DFT results

- Al<sub>3</sub>NiPt<sub>4</sub> [I4/mmm]: HSE06 (remark: doubtful: the cell and its end members may not have kept one structure) mixing energy relative to NiPt and AlPt in the P4/mmm structure -67.90 meV per atom
- AlNi<sub>3</sub>Pt<sub>4</sub> [I4/mmm]: HSE06 (remark: doubtful: the cell and its end members may not have kept one structure) mixing energy relative to NiPt and AlPt in the P4/mmm structure -78.30 meV per atom